## an N dangling bond (backed by two Si and one Ga) with added F near the interface of Si3N4 on the polar faces of GaN, 1.3 Å into the amorphous Si3N4 from interface 1, the Ga face, (0001), of GaN against Si3N4
HISS results
remark: one site in one model; the site was built around H, so may be tight; a lower structure may be missing; the passivant doesn't stay bonded at the defect; the defect moves or rebonds away from this site; not checked against measurements
Eb(F) at constant q = -1 (vs. free F atom, Eb > 0 means bound): 2.10 eV
F removal energy referenced to the free atom at EF = (Ec + Ev)/2 of GaN (positive if bound): 2.48 eV
energy released on binding a free F atom with the Fermi level at the bottom of the GaN conduction band: 4.51 eV

## In-Ga-O in the amorphous phase (In:Ga at. ratio 1:5), O atom (bonded to 4 Ga; 3.96 Å from the defect) at interstitial H (charge +1; as a hydroxyl; nearest metals Ga at 2.3 Å, Ga at 2.5 Å, Ga at 2.6 Å, Ga at 2.7 Å and Ga at 2.9 Å)
LAK on r²SCAN geometries results
remark: such values missed their lab check; a learned potential made the glass
C_Q (e²qQ/h) of ¹⁷O: -2.18 MHz

## amorphous As2Se3, one CO2 molecule, at one cell's bottleneck, centred 1.16 Å from the nearest atom of the undisturbed glass, closest contact O to As 2.84 Å
r²SCAN+rVV10 results
remark: a learned potential made the glass
diffusion jump length λ: 4.1 Å
maximum net displacement of a glass atom in the jump over the barrier: 2.3 Å
single-hop migration barrier from the shallower site (coarser settings): 0.36 eV
migration energy Em for that individual jump from its deeper side, computed with coarser settings: 0.70 eV

## adsorbate-free cubic-phase TaN(100) with structural distortion, N atom (bonded to 2 C and Hf) of intact adsorbed Hf(NEtMe)4, surface concentration Γ = 0.65 nm⁻²
r²SCAN on r²SCAN+rVV10 geometries results
remark: the thin slab distorts; the surface is metastable, as it has a lower form; the hole is probably overscreened in this small cell; a charge-transfer final state, so the main line may lie higher
N Bader charge (core-hole state, incl. hole charge): -1.19 e
gain in QTAIM electron population of the adsorbate due to the core hole (exaggerates the charge transfer): 0.65

## InF3(01-12), reaction In(SCH3)2* + F* + CH3SH(g) → In(SCH3)3* + HF(g) at a top In atom (originally bonded to 6 F), 1.17 nm² cell
rev-vdW-DF2//r²SCAN+rVV10 results
remark: not checked against measurements; a state may be metastable
ligand uptake energy (negative = exothermic): 0.31 eV

## cubic In2O3, Tc_In defect, charge +1, spin 3/2, on the In site with 6 O at a mean 2.18 Å, about S6 symmetry, nucleus: O with 4 In at 2.12 to 2.24 Å, 4.01 Å from the atom with the most spin, mean of 6 alike
DFT-HSE06 results
a_iso(¹⁷O): -0.40 MHz
A_dip(¹⁷O) (A∥ = A_iso + 2A_dip): -0.17 MHz
¹⁷O CQ: 1.63 MHz
EFG asymmetry parameter η: 0.50
∫(ρ↑ − ρ↓) dV over the atom's Voronoi cell: 0.001 electrons

## HfZrO4 [Pc], O_i-Ta_Hf pair, polar orthorhombic phase, Hf and Zr in alternate (001) planes, charge -2, spin 1/2, about C1 symmetry, nucleus: O with 2 Zr at 2.07 to 2.17 Å, 1 Hf at 2.08 Å and 1 Ta at 2.65 Å, 2.65 Å from the atom with the most spin
DD-PBE0 on HSE06 geometries results
a_iso(¹⁷O): -3.99 MHz
A_dip(¹⁷O) (A∥ = A_iso + 2A_dip): -0.49 MHz
¹⁷O CQ: -1.25 MHz
∫(ρ↑ − ρ↓) dV over the atom's Voronoi cell: 0.008 electrons

## the aqueous cleavage of the Si-O bond of SiF3-OSi(OH)3 (a cluster model of SiO2) by water, 1 further explicit water, in pure water, associative path
LC-ωPBE-D3(BJ)/SMD//B3LYP-D4 results
remark: this method missed its lab check
relative Gibbs energy of TS4 (Si-O bond breaking, 25 °C, separated reactants set to zero): 39.2 kJ mol⁻¹
ΔG(separated reactants → product complex) at 25 °C: 29.3 kJ mol⁻¹

## bare Al(111), reaction N2H4 → NH2* + NH2* (dissociative adsorption), 1.10 nm² cell
transition-state theory on r²SCAN+rVV10 results
remark: this method missed its lab check on barriers; a structure isn't fully relaxed
log10 of the number of barrier crossings per second per free site from the gas at 1 Torr, 400 °C: 4.8
lg(k/s⁻¹), adsorbed state → TS, at 100 °C: 6.7
lg(k/s⁻¹), adsorbed state → TS, at 200 °C: 7.9
lg(k/s⁻¹), adsorbed state → TS, at 300 °C: 8.7
lg(k/s⁻¹), adsorbed state → TS, at 400 °C: 9.3

## diamond-cubic Ge [Fd-3m], interstitial Zn, at the measured lattice, charge +1, spin 1/2, about Td symmetry, nucleus: Ge with 4 Ge at 2.45 to 2.51 Å and 1 Zn at 2.57 Å, 2.57 Å from the atom with the most spin, mean of 4 alike
DD-PBE0 on HSE06 geometries results
remark: probably depends on the cell's size
∫(ρ↑ − ρ↓) dV over the atom's Voronoi cell: 0.020 electrons

## In-Ga-O in the amorphous phase (In:Ga at. ratio 1:2), Ga atom (bonded to 4 O; to 5 O without the defect; 3.98 Å from the defect) at an O vacancy (charge 0; the missing O was bonded to 1 In and 2 Ga; nearest metals Ga at 1.7 Å, In at 1.8 Å, Ga at 2.4 Å, Ga at 3.4 Å and Ga at 3.4 Å)
DFT-r2SCAN results
remark: such values missed their lab check; a learned potential made the glass; it may ionize in a larger cell
⁷¹Ga quadrupole coupling constant (C_Q): -25.9 MHz
EFG asymmetry parameter η: 0.26

## the aqueous cleavage of the Si-Si bond of SiH(SiH3)2-SiH3 (a cluster model of silicon) by OH⁻, 6 further explicit waters, etchant at 1 mol/L, associative path
LC-ωPBE-D3(BJ)/SMD//B3LYP-D4 results
remark: this method missed its lab check
Gibbs free energy of the reactant complex relative to the separated reactants at 25 °C: 26.6 kJ mol⁻¹
Gibbs free energy of the first transition state (Si-O bond formation) relative to the separated reactants at 25 °C: 55.6 kJ mol⁻¹
G_rel of the 1st intermediate (adduct, T = 25 °C, referenced to separated reactants): 40.7 kJ mol⁻¹
free energy of the second transition state (Si–Si bond breaking) with respect to the isolated reactants at 25 °C: 77.3 kJ mol⁻¹
Gibbs free energy change at 25 °C from the separated reactants to the second intermediate, with the bond broken and a new group bonded to the central atom: 65.7 kJ mol⁻¹
G(TS3, H transfer) − G(isolated reactants) at 25 °C: 63.3 kJ mol⁻¹

## complex between the products Hf(CH3O)3Br and CH3OH of the gas-phase Hf(CH3O)4 + HBr protolysis, singlet spin state
ωB97X-D3(BJ) results
r(H–O) for the bond made in the reaction: 0.97 Å
Mayer bond order (MBO) of the H–O bond created during the reaction: 0.93

## amorphous indium gallium zinc oxide with an atomic ratio of In:Ga:Zn = 3:1:1, O atom (bonded to 2 In and 2 Ga; 3.83 Å from the defect) at an O vacancy holding two H (charge +2; as one H on metal and a hydroxyl; the missing O was bonded to 2 In and 1 Ga; nearest metals Ga at 1.7 Å, In at 2.3 Å, In at 2.9 Å, In at 3.3 Å and Zn at 3.4 Å)
DFT-r2SCAN results
remark: not checked against measurements; a learned potential made the glass; includes a lasting rearrangement of the glass; without the cell's charged background, about 0.2 eV higher per unit of positive charge; with the core hole its sign may differ
initial-state O 1s binding energy relative to the average for oxygen in the defect-free film: -0.17 eV
ΔEB(O 1s, initial state) with respect to the same site in the defect-free cell: 0.19 eV

## Ta4N5 [I4/m], Ca on Ta's site
DFT-r2SCAN results
net Bader charge of calcium: 1.34 e
local magnetic moment on Ca: 0 μB
relaxation volume: 6.2 Å^3
d_min(Ca-N): 2.22 Å

## dimerized Si0.5Ge0.5(100)-(2×1) with all dimer atoms singly capped by hydrogen, etch step (*Ge)(*Si)GeF2 + HF(g) → (*Si)GeF3 + *GeH (HF breaking the Ge-Ge back bond; once the site has reacted with 1 HF), the Ge whose 2.43 Å bond is severed, initially bonded to F (1.75, 1.77 Å), Si (2.39 Å) and Ge (2.43 Å), simulation cell of 1.22 nm²
HSE06-D3(BJ)//r²SCAN+rVV10 with a ωB97M-V cluster correction results
remark: r2SCAN+rVV10 missed its lab check on barriers; one random arrangement of the alloy
forward barrier from the adsorbed state: 2.22 eV
TS energy relative to isolated reactants: 1.81 eV
back-reaction barrier: 1.83 eV

## bulk crystalline CuBr [F-43m], etch reaction CuBr(s) + Hacac(g) → Cu(acac)(g) + HBr(g)
RPBE//r²SCAN+rVV10 results
remark: only r2SCAN+rVV10 has a lab check's verdict
overall reaction energy per atom removed: 1.91 eV

## AlCl3 adsorbed on the mixed aluminum/iridium-terminated (110) face of IrAl already carrying 3.9 aluminum adatoms per square nanometer, slab area 1.02 × 10⁻¹⁴ cm² per cell
rev-vdW-DF2 results
remark: this method missed its lab check on clean surfaces; it may split as it lands
adsorption energy E_ads (negative = bound): -2.10 eV
adsorption energy penalty vs. the clean surface (positive = weaker binding): -0.02 eV

## [Bi(C6H6O7)(H2O)5]⁺ dissolved in water, dodecahedral, singlet, ligand bound by 1 alcohol OH and 2 carboxyl O, protonated at carboxyl O and coordinated alcohol O; ligand, in any protonation state: citrate
ωB97M-V/SMD//B3LYP-D4 with 12 explicit outer waters results
total IAO charge on the outer water molecules: 0.34 e

## amorphous Ga-Zn oxide (Ga:Zn = 1:2), O atom (neighbours Ga at 1.92 Å (which has 4 O), Zn at 1.99 Å (4 O), Zn at 2.00 Å (4 O), Zn at 2.01 Å (4 O)), defect-free, quenched sample 7, 1 eV broadening, energy scale calibrated to ZnO's measured peak
r²SCAN with half a core hole results
remark: such values missed their lab check; a learned potential made the glass
5th peak energy in O K-XANES (of 5 peaks): 546.1 eV

## near-surface N out-diffusion in Rh(100), weakest-bound N_ads of 6 per cell (10.4 atoms nm⁻²), starting 2.15–4.3 Å below the surface and ending in the first 2.15 Å below it, both at minimum-energy sites, coadsorbates staying on the surface
RPBE on rescaled rev-vdW-DF2 geometries results
remark: not checked against measurements; a whole plane shifted sideways, so it may depend on the slab's size
overall energy barrier without zero-point correction: 0.69 eV

## Y/W co-substituted anatase TiO2 with 2 Y and 1 W on the Ti sublattice per 16 f.u., lowest-energy configuration found, zero stress, space group P1
r²SCAN+rVV10 results
remark: not checked against measurements
Δr_max(O) from the ideal site: 0.68 Å

## Ga-Zn-O in the amorphous phase (Ga:Zn at. ratio 1:1), O atom (bonded to 1 Ga and 2 Zn; 2.69 Å from the defect) at an O vacancy holding two H (charge 0; as two H on metals; the missing O was bonded to 2 Ga and 1 Zn; nearest metals Ga at 1.7 Å, Ga at 2.0 Å, Zn at 2.4 Å, Zn at 3.0 Å and Zn at 3.3 Å)
DFT-r2SCAN results
remark: not checked against measurements; a learned potential made the glass; with the core hole its sign may differ
initial-state O 1s binding energy relative to the average for oxygen in the defect-free film: -0.38 eV
ΔEB(O 1s, initial state) with respect to the same site in the defect-free cell: 0.18 eV

## non-crystalline Zn2SiO4, reaction Si-O + NH3 → Si-NH2 + H-O of one molecule with one Si-O bond, for one 1.63 Å Si–O bond chosen for a low-energy transition state, attacked Si bonded to 4 O, leaving O bonded to 1 Si and 2 Zn at 112° and 141° to that bond
PBE0-D3(BJ) on r²SCAN+rVV10 geometries results
remark: a learned potential made the glass; the attacked bond doesn't fully break
calculated gamma-point energy gap of the simulation cell at the TS geometry: 4.03 eV
calculated Eg(Γ) of the product cell: 4.92 eV

## (101) face of α-cristobalite SiO2, hydroxylated with 4.9 single silanols per nm², then loaded with 2.5 HF per nm², one impact of a neutral 50 eV Ar atom, at normal incidence onto a 0 K slab, aimed 0.1 Å from the highest Si, flight line 0.65 Å from F (0.4 Å above the top) and 0.10 Å from Si (1.1 Å below the top), depth below the top host atom, heights above it negative
r²SCAN molecular dynamics results
remark: the total energy wasn't well conserved; one trajectory, not a mean
slab kinetic energy at 0.8 fs: 0.00 eV
slab kinetic energy at 5 fs: 0.00 eV
slab kinetic energy at 9.2 fs: 0.04 eV
slab kinetic energy at 13.4 fs: 1.75 eV
slab kinetic energy at 16.1 fs: 7.97 eV
slab kinetic energy at 19.2 fs: 19.22 eV

## Hf replacing Al near the interface of an amorphous HfO2 layer on amorphous Al2O3, 1.1 Å into the amorphous Al2O3 from interface 1, at a site bonded to 5 O, Fermi level at the VBM of amorphous HfO2, against hcp Hf and fcc Al
HISS results
remark: one site in one model; not converged with the cell's size; a hybrid's energy for a metal is a doubtful reference; not checked against measurements
formation energy (q = -1): 5.94 eV

## monoclinic HfO2(010) between Mo(110) electrodes, Hf atom (bonded to 6 O at 2.08 to 2.38 Å; 3.9 Å from the defect's centre; 2.8 Å into the monoclinic HfO2(010) from the electrode's outer plane) at H on O's site (1.8 Å into the monoclinic HfO2(010) from the electrode's outer plane) in a stack
LAK ΔSCF on r²SCAN geometries results
remark: atoms' shifts narrowly missed their lab check; one small model of the interface; atoms move off their sites; a final state screened by an electron from the metal, up to 1 eV under the poorly screened one; the oxide's binding energies are probably too high
ΔBE (Hf 4f, Fermi-referenced solid minus vacuum-referenced HfF4 gas): -8.87 eV

## Al2O3(0001) (α phase, hydroxylated, terminal OH: 5.1 nm⁻², bridging OH: 5.1 nm⁻²), surface O atom (bonded to 2 H and Al; donating an H bond to O; 0.3 Å below the adsorbate-free surface's top heavy atom) beside reacted SiMe3Cl (split into C3H9Si (on O) and Cl (on Al)), surface concentration Γ = 0.73 nm⁻²
r²SCAN on r²SCAN+rVV10 geometries results
remark: other products may be lower
Q_Bader of O (ground state): -1.38 e
O Bader charge (core-hole state, incl. hole charge): -0.85 e

## bilayer of H-MoSeTe (Se-Mo-Te from the bottom) in AbA AbA stacking, stacking notation starts at the bottom, capitals mark anions
rev-vdW-DF2 results
remark: not checked against measurements; sensitive to the choice of valence shells
total energy minus that of the AbA BcB stacking sequence: 89.18 meV per unit cell
perpendicular distance between facing atomic planes of neighbouring layers: 3.941 Å

## Ni(tmeda)Cl2* + Al(CH3)3* -> Ni(tmeda)Cl* + Al(CH3)3Cl* on the Al-terminated (100) surface of NiAl, tmeda: tetramethylethylenediamine
rev-vdW-DF2 results
remark: this method missed its lab check; the barrier may be far too high, as the path may not begin at the reactant's lowest pose; only an estimate, as no saddle converged
activation barrier with respect to the separately adsorbed reactants: 0.32 eV

## reaction Al(acac)Cl* → Al(acac)* + Cl* on Al/Cu-terminated θ-CuAl2(101), acac: acetylacetonate
r²SCAN+rVV10//rev-vdW-DF2 results
remark: the same calculation in rev-vdW-DF2 missed its lab check; the top lies below the separated reactants or products
activation barrier relative to the adsorbed reactant: 0.50 eV

## HCO adsorbed on Ru(0001) precovered with 5.9 CH3 per nm², 1.02 nm² cell
rev-vdW-DF2 results
remark: an adsorbed state may be short-lived
net Bader charge of the adsorbate: -0.49 e
work-function difference between the surface with and without the adsorbate: 0.33 eV
highest harmonic wavenumber of the adsorbate: 2782 1/cm